Simulation summary

## cubic Ir (No. 225), isolated 3 nm thick (110) slab, 22 monolayers
PBEsol on rescaled r2SCAN geometries results
g(EF), electronic density of states per atom at the Fermi level: 0.987 states/(eV atom)

## hexagonal WC (No. 187), isolated 1.85 nm thick (0001) slab, atomic layers: 13, termination: W on both faces
r2SCAN results
g(EF), electronic density of states per atom at the Fermi level: 0.153 states/(eV atom)